Cd<sub>2</sub>S<sub>3</sub>SeSn<sub>2</sub> in R3m by optB88-vdW → volume 24 Å³/atom
NbPtRh<sub>2</sub> in P4/mmm by PBEsol → elastic Debye temperature 447.9 K
Cd<sub>3</sub>Hg<sub>2</sub>STe<sub>4</sub> in Imm2 by HSE06 → calculated smallest direct gap 0.662 eV, hole mass (harmonic mean over directions) 0.152 m_e
LaPdSb in F-43m by PET-OMAD-S (machine-learned potential) (remark: without LO-TO splitting) → top optical phonon 137 cm-1
Cd<sub>3</sub>In<sub>4</sub>Mg<sub>4</sub>Zn in P-43m by PET-OMAD-S (machine-learned potential) (remark: without LO-TO splitting) → top optical phonon 205 cm-1
Ca<sub>2</sub>GeO<sub>6</sub>Si in Fm-3m by LDA → calculated smallest direct gap 2.120 eV
MoSi<sub>6</sub>Ti<sub>2</sub> in C222 by r²SCAN → volume 14 Å³/atom
GaSnSrZn<sub>2</sub> in Imm2 by PBEsol → lowest optical phonon at the zone centre (negative if imaginary) 56.29 cm⁻¹
CdPSeTe<sub>2</sub> in C2/m by r2SCAN+D4 → volume 29 Å³/atom
Ru by N12 → density of states within about 0.2 eV of the Fermi level 0.835 states/eV per atom, mean Fermi velocity 6.311 10⁵ m/s
AgTlSe2 in R-3m by LDA → lowest optical phonon at the zone centre (negative if imaginary) 74.61 cm⁻¹
VNb2N3 in Cm by BEEF-vdW → energy of formation -1.1 eV/atom
RbMg4Sb3 in P4/mmm by MS2 → energy of formation -0.5 eV/atom
Al3InNP3 in Cm by r²SCAN → energy of formation -0.7 eV/atom
HfVW in P4/nmm by PBEsol → density of states within about 0.2 eV of the Fermi level 1.250 states/eV per atom, shear modulus (Hill average) 41.16 GPa, Young's modulus (Hill average) 114.3 GPa, elastic constant C11 273.3 GPa, elastic constant C12 125.9 GPa, elastic constant C13 128.7 GPa
GeTi in P6<sub>3</sub>/mmc by MS2 → density of states within about 0.2 eV of the Fermi level 0.404 states/eV per atom, mean Fermi velocity 3.894 10⁵ m/s
Ti2IrAl5 in C222 by PBEsol → volume 15 Å³/atom
Hf3Pt2SSe9 in P3m1, +0.5% uniaxial strain along [1-100] by r2SCAN+rVV10 → energy relative to the unstrained cell 0.234 meV/atom, uniaxial stress, positive in tension 0.645 GPa
Ag10PtAu in Fmmm, +1.5% biaxial strain in the (100) plane by r²SCAN (remark: without LO-TO splitting) → top optical phonon 169 cm-1
S<sub>2</sub>Sc<sub>2</sub>Se<sub>2</sub>Sr in Cccm by r²SCAN → volume 28 Å³/atom
GaInPSb in Pmm2, (100) biaxial strain, ε = +2% by HSE12 → calculated smallest direct gap 0.249 eV
La<sub>2</sub>O<sub>6</sub>SnSr in R-3 by HSEsol → calculated band gap 5.2 eV
Al<sub>4</sub>Pt<sub>2</sub>Ru in R-3m by PET-OMAD-S (machine-learned potential) → bulk modulus 162 GPa
ScGaAlN3 in P3m1, -0.75% biaxial strain in the (0001) plane by HSE06 → calculated band gap 2.5 eV
Cl<sub>6</sub>CsGeK in F-43m by PET-OMat-S (machine-learned potential) → lowest optical phonon at the zone centre (negative if imaginary) 27.11 cm⁻¹
Nb<sub>2</sub>Ru<sub>3</sub> in I4/mmm by PBEsol → density of states within about 0.4 eV of the Fermi level 0.759 states/eV per atom, highest zone-centre vibration of the computed cell 252.3 cm⁻¹
Al<sub>7</sub>MgSr<sub>2</sub> in P-4m2, lattice fixed to that of MgLa<sub>2</sub>Al<sub>7</sub> by r2SCAN+D3(BJ)-ATM (remark: doubtful) → density of states within about 0.2 eV of the Fermi level 0.223 states/eV per atom
Cu<sub>7</sub>Ni in Fm-3m by PBEsol → bulk modulus 177 GPa
Al<sub>3</sub>AsIn<sub>4</sub>P<sub>6</sub> in Cm by PET-MAD-S 1.6 (machine-learned potential) → shear modulus (Hill average) 35.79 GPa, Young's modulus (Hill average) 91.57 GPa, Poisson's ratio (Hill average) 0.279, Vickers hardness (empirical estimate) 5.405 GPa, longitudinal speed of sound in a polycrystal 5.397 km/s, transverse speed of sound in a polycrystal 2.987 km/s
Ba<sub>2</sub>CdH<sub>6</sub> in P-3m1, lattice fixed to that of Ba<sub>2</sub>MgH<sub>6</sub> by PBEsol → lowest optical phonon at the zone centre (negative if imaginary) 85.16 cm⁻¹
TaVRu2 in P4/mmm by PBEsol → lowest optical phonon at the zone centre (negative if imaginary) 99.87 cm⁻¹
S<sub>3</sub>Sb<sub>4</sub>SeTe<sub>2</sub> in R3m, shear strain of +1.8% between the [11-20] and [1-100] directions by r2SCAN+D3(BJ) → mean distance to the nearest neighbour 2.798 Å, shortest distance from Sb to its first shell of neighbours 2.638 Å, longest distance from Sb to its first shell of neighbours 3.143 Å